Simulation summary

HISS gives Os on Si's site in β-Si3N4 (space group P63/m) (net spin 2 μB at charge +2 and 1 μB at charge +1) (remark: the spin is unsure; such values missed their lab check) a ΔE$_{rel}$ at q = +2, initial geometry q = +1 of 0.59 eV, a dimensionless Huang–Rhys coupling constant S for the defect relaxing in charge state +2 from its charge +1 geometry of 7.2, a 1D effective phonon energy ħΩ, charge +2, +2/+1 CCD of 69 meV, a ΔE$_{rel}$ at q = +1, initial geometry q = +2 of 0.62 eV, a dimensionless Huang–Rhys coupling constant S for the defect relaxing in charge state +1 from its charge +2 geometry of 7.4 and a 1D effective phonon energy ħΩ, charge +1, +2/+1 CCD of 71 meV.
DD-r2SCAN gives the (H$_\text{i}$ + N$_\text{i}$) complex in monoclinic hafnium(IV) oxide (net spin 0 μB at charge 0 and 1 μB at charge -1) (remark: a lower electronic state was found; one charge is never the lowest (negative U); from an extrapolated curve; such values missed their lab check) a ΔE$_{rel}$ at q = -1, initial geometry q = 0 of 3.72 eV and a dimensionless Huang–Rhys coupling constant S for the defect relaxing in charge state -1 from its charge 0 geometry of 94.
DD-r2SCAN predicts that the (C$_\text{Si}$ + V$_\text{Si}$) complex in elemental silicon-I (net spin 1 μB at charge -1 and 0 μB at charge -2) (remark: the spin is unsure; a lower electronic state was found; such values missed their lab check) has a ΔE$_{rel}$ at q = -1, initial geometry q = -2 of 0.29 eV, a dimensionless Huang–Rhys coupling constant S for the defect relaxing in charge state -1 from its charge -2 geometry of 17, a 1D effective phonon energy ħΩ, charge -1, -1/-2 CCD of 16 meV, a ΔE$_{rel}$ at q = -2, initial geometry q = -1 of 0.29 eV, a dimensionless Huang–Rhys coupling constant S for the defect relaxing in charge state -2 from its charge -1 geometry of 18 and a 1D effective phonon energy ħΩ, charge -2, -1/-2 CCD of 16 meV.
HISS predicts that an Ag$_\text{i}$ center in alpha-quartz silicon(IV) oxide (space group No. 154) (net spin 1 μB at charge +2 and 0 μB at charge +1) (remark: such values missed their lab check) has a ΔE$_{rel}$ at q = +2, initial geometry q = +1 of 1.25 eV, a dimensionless Huang–Rhys coupling constant S for the defect relaxing in charge state +2 from its charge +1 geometry of 28, a 1D effective phonon energy ħΩ, charge +2, +2/+1 CCD of 36 meV, a ΔE$_{rel}$ at q = +1, initial geometry q = +2 of 1.29 eV, a dimensionless Huang–Rhys coupling constant S for the defect relaxing in charge state +1 from its charge +2 geometry of 33 and a 1D effective phonon energy ħΩ, charge +1, +2/+1 CCD of 32 meV.
HISS gives the (F$_\text{C}$ + V$_\text{Si}$) complex in 4H-carborundum (on the hexagonal site of C and the quasi-cubic site of Si, net spin 0 μB at charge -1 and 1 μB at charge -2, in a metastable form at charge -2) (remark: such values missed their lab check) a ΔE$_{rel}$ at q = -1, initial geometry q = -2 of 0.82 eV, a dimensionless Huang–Rhys coupling constant S for the defect relaxing in charge state -1 from its charge -2 geometry of 17, a 1D effective phonon energy ħΩ, charge -1, -1/-2 CCD of 44 meV, a ΔE$_{rel}$ at q = -2, initial geometry q = -1 of 0.55 eV, a dimensionless Huang–Rhys coupling constant S for the defect relaxing in charge state -2 from its charge -1 geometry of 12 and a 1D effective phonon energy ħΩ, charge -2, -1/-2 CCD of 41 meV.
DD-r2SCAN gives Tc on Ga's site in α-GaN (net spin 1 μB at charge +1 and 0 μB at charge 0) (remark: such values missed their lab check) a ΔE$_{rel}$ at q = +1, initial geometry q = 0 of 0.51 eV, a dimensionless Huang–Rhys coupling constant S for the defect relaxing in charge state +1 from its charge 0 geometry of 8.4, a 1D effective phonon energy ħΩ, charge +1, +1/0 CCD of 54 meV, a ΔE$_{rel}$ at q = 0, initial geometry q = +1 of 0.50 eV, a dimensionless Huang–Rhys coupling constant S for the defect relaxing in charge state 0 from its charge +1 geometry of 8.4 and a 1D effective phonon energy ħΩ, charge 0, +1/0 CCD of 52 meV.
DD-r2SCAN predicts that a S$_\text{O}$ center in indium gallium zinc oxide (space group No. 10) (with its cations ordered, on the O site with 1 Ga + 3 In neighbours at a mean 2.15 Å, net spin 0 μB at charge +6 and 1 μB at charge +5, in a metastable form at charge +6) (remark: it has rearranged away from the named sites; the same atoms are lower as another defect; one charge is never the lowest (negative U); an unsure charge correction; from an extrapolated curve; such values missed their lab check) has a ΔE$_{rel}$ at q = +5, initial geometry q = +6 of 1.88 eV and a dimensionless Huang–Rhys coupling constant S for the defect relaxing in charge state +5 from its charge +6 geometry of 66.